First-principles data

[r2SCAN+U] paratellurite (tellurium dioxide): magnetization M = 0.00 μ_B/atom
[r2SCAN+rVV10] BPS3 in P212121: magnetization M = 0.00 μ_B/atom
[HSE06] CsBiHf2O6 in R3m, #160: theoretical E_g^dir = 5.09 eV
[HSE06] Cs3VAs2 in C2/c: theoretical E_gap = 0.00 eV
[HSE06] Rb2AgMoI6 in Fm-3m, #225: ΔE_f = -0.85 eV per atom
[r2SCAN, at 300 K with vibrations] ThPa2Hf2P5 in R-3m: equilibrium volume at 300 K (r2SCAN + phonons) = 20.99 A^3/atom
[r2SCAN] V2Al in Immm, #71: theoretical density = 4.96 g/cm^3, energy relative to competing phases = 29 meV atom⁻¹, cohesive energy = 4.57 eV per atom, total DOS at the Fermi energy = 0.71 per eV per atom
[r2SCAN] CsTi2Te3 in Cmcm, #63: mean atomic volume = 37.9 A^3/atom